Calculated properties

Crystal  Space group  System  Theory  Bader atomic charge at a single O site (distance to defect centre: 3.3 Å) [e]  Bader atomic charge at a single O site (distance to defect centre: 3.4 Å) [e]  Bader atomic charge at a single O site (distance to defect centre: 3.5 Å) [e]  Average net Bader charge of 4 gallium atoms at a distance of 3.6 Å from the defect centre [e]  Average net Bader charge of 2 zinc atoms at a distance of 4.3 Å from the defect centre [e]
ZnGaInO4  P2/m  nearest-neighbor Si_Ga–Al_Ga pair, Ga and Zn ordered in rows, charge +1  r2SCAN  -1.49  -1.43  -1.29  1.93  1.34